Computed values

Al7As3Sb4 (space group R3m); AM05; calculated widest gap near the Fermi level 0.477 eV; calculated gap between filled and empty levels 0.477 eV
orthorhombic SiSe2 (space group Ibam), V substituting for Si, 1 in 12; DD-RSH-CAM; calculated widest gap near the Fermi level 2.466 eV; calculated gap between filled and empty levels 2.466 eV; net spin moment of the cell 1 μB; largest spin moment on one atom 1.274 μB [measured: undoped SiSe2 (phase not stated): band gap 2.4 eV]